| crystal | symmetry | case | method | remark | result |
|---|---|---|---|---|---|
| alpha-Al2O3 | R-3c | C on Al's site next to Ge on Al's site, charge +1, spin 1/2, about C3 symmetry | hybrid DFT (HSE06) | - | net spin on all the Al atoms 0.05 electrons; net spin on all the C atoms 0.68 electrons; net spin on all the Ge atoms 0.00 electrons; net spin on all the O atoms 0.28 electrons |
| near-interface Si dangling bond with three Si back-bonds at SiO2/Si(001) | - | 0.7 Å into the Si from interface 2, total charge 0, reaction: Si-H + H2O → Si-OH + H2 | RPBE + transition-state theory with a kT/h prefactor | one path at one site in one model; not checked against measurements | log10 of the zero-point-corrected forward rate per second (at 125 °C) -5.7; log10 of the zero-point-corrected forward rate per second (at 400 °C) 2.2; log10 of the zero-point-corrected reverse rate per second (at 125 °C) -9.6; log10 of the zero-point-corrected reverse rate per second (at 400 °C) -0.2 |
| the gas-phase dissociative ionization e⁻ + BMe3(SMe2) → BMe2(SMe2) + CH3⁺ + 2 e⁻ | - | - | CCSD(T)//ωB97X-D3(BJ) | not checked against measurements | thermochemical threshold energy at 0 K 13.62 eV |
| m-HfO2 | - | Ba_Hf-Ta_Hf, N↑ − N↓ equivalent to 1 μB at q = -2 and 2 μB at q = -3 | HISS | the spin is unsure; the pair isn't bound at some charges; this method missed its lab check | transition level above valence band (-2/-3) 6.35 eV; transition level below conduction band (-2/-3) 0.23 eV |
| reaction AlH3(N(CH3)3)* → AlH2(N(CH3)3)* + H* on Mo(110) precovered with 3.6 N(CH3)2 per nm² | - | periodic surface cell of 1.12 square nanometres | harmonic transition-state theory on rev-vdW-DF2 | this method missed its lab check on clean surfaces' barriers; the layer rearranges into a higher form than its reference, and a lower one may exist; it may split as it lands; may be too fast, as any rise to the separated fragments isn't counted | log10 of the forward rate constant in s⁻¹ (200 °C) 12.9; log10 of the forward rate constant in s⁻¹ (300 °C) 13.0; log10 of the forward rate constant in s⁻¹ (400 °C) 13.0 |
| ordered In0.25Al0.75As | P-43m | point defect Pd_Al, ordered alloy | hybrid DFT (HSE06) | - | emission width at 300 K (electron capture at charge 0) 0.24 eV |
| Cl loss from SiCl4* to give SiCl3* and Cl* on the Si-terminated (112) facet of tetragonal-phase MoSi2 already carrying 5.6 I adatoms per nm² | - | periodic surface cell of 1.24 square nanometres | optB88-vdW//rev-vdW-DF2 | the same calculation in rev-vdW-DF2 missed its lab check on clean surfaces' barriers; the surface itself rearranges; the barrier may be too high, as the path starts above the reactants' lowest state; the layer rearranges into a higher form than its reference, and a lower one may exist; the search may have missed a lower arrangement of the layer | activation barrier from the adsorbed reactant 2.15 eV |
| C | Fd-3m | Mo on C's site, charge -1, spin 1/2, about D2d symmetry, nucleus: C with 4 C at 1.50 to 1.56 Å, 2.59 Å from the atom with the most spin, mean of 8 alike | DD-PBE0 on HSE06 geometries | - | isotropic ¹³C hyperfine coupling a 9.80 MHz; axial ¹³C hyperfine coupling b (A∥ = a + 2b) 1.28 MHz; net spin on the atom (in its Voronoi cell) 0.008 electrons |
| gaseous Ge(vinyl)3 | - | name: trivinylgermanium | binary-encounter-Bethe (BEB) theory on G0W0 levels//ωB97X-D3(BJ) | not checked against measurements | total electron-impact ionization cross section at 8 eV 0.180 Å²; total electron-impact ionization cross section at 10 eV 0.561 Å²; total electron-impact ionization cross section at 12 eV 1.78 Å²; total electron-impact ionization cross section at 15 eV 4.18 Å²; total electron-impact ionization cross section at 20 eV 8.59 Å²; total electron-impact ionization cross section at 30 eV 14.8 Å² |
| bare Ru(0001) | - | band of the W-F stretch of F bonded to Ru and W (mixed with the skeletal bend at W bonded to five F and three Ru; the lower in wavenumber of 2 such; one mode per cell) at the reacting site before the step WF5* → WF4* + F* (earlier: WF6 dissociates at its bond to F), 1.0 nm² cell | DFT (PBEsol) | not checked against measurements | infrared intensity (per cell, field normal to the surface) 0.0 km/mol |
| α-cristobalite SiO2(101) slab bearing 4.9 single silanols (≡Si-OH) per square nanometer of surface | - | band of the N-C stretch of CH2 bonded to C and N (mixed with the N-C stretch of CH3 bonded to N; the higher in wavenumber of 2 such; one mode per cell) at the reacting site after the step O-H* + Hf(NEtMe)4 → O-Hf(NEtMe)3* + HNEtMe, slab model with a cell area of 1.6 nm² | rev-vdW-DF2 | such values missed their lab check in r2SCAN+rVV10; the product may have lower forms | harmonic wavenumber 1146 cm-1 |
| α-SnO | P4/nmm | vacancy of O next to interstitial H, charge +1, Cs but nearly D2d symmetry, local vibrational mode: the highest of 3 | DFT (r2SCAN) | the H fills the vacancy | isotope shift of the harmonic wavenumber (D in place of the defect's H) -233.9 cm-1; harmonic H/D wavenumber ratio (D in place of the defect's H) 1.365 |
| SiH3N(CH3)2 adsorbate on RuSi(110) in the CsCl structure, terminated by both Ru and Si, carrying 7.2 preadsorbed Cl per nm² | - | periodic surface cell of 0.97 square nanometres | rev-vdW-DF2 | this method missed its lab check on clean surfaces; the surface itself rearranges; the layer rearranges into a higher form than its reference, and a lower one may exist | adsorption energy (negative if bound) -1.29 eV |
| (V_O + 2H) defect near the interface of Al2O3 with the GaN(0001) substrate | - | 4.8 Å inside the a-Al2O3 layer, measured from interface 1 with the Ga-face (0001) of GaN | DFT (r2SCAN) | one site in one model; the passivant doesn't stay bonded at the defect; a nearby site is lower; a lower state of another sort isn't counted; the same calculation in HSE06 missed its lab check | transition level above valence band of GaN (+4/+2) 0.16 eV |
| Co | Fm-3m | point defect Ar_i, ferromagnetic, most stable site, Ar coordinated by 4 Co, Ar referenced to Ar gas | RPBE | not checked against measurements; the small cell strains the interstitial, raising its energy | solution energy (without zero-point energy) 10.76 eV; solution energy (with zero-point energy) 10.82 eV |
| HfZrO4 | Pc | W on Hf's site next to a vacancy of O, polar orthorhombic phase, Hf and Zr in alternate (001) planes, charge +3, spin 1/2, on the O site with 2 Hf and 2 Zr at a mean 2.19 Å, about C1 symmetry, nucleus: O with 1 W at 2.07 Å, 1 Hf at 2.23 Å and 2 Zr at 2.26 to 2.52 Å, 2.07 Å from the atom with the most spin | DD-PBE0 on HSE06 geometries | - | isotropic ¹⁷O hyperfine coupling a -1.22 MHz; axial ¹⁷O hyperfine coupling b (A∥ = a + 2b) -7.25 MHz; quadrupole coupling eQVzz/h of ¹⁷O 1.40 MHz; net spin on the atom (in its Voronoi cell) 0.059 electrons |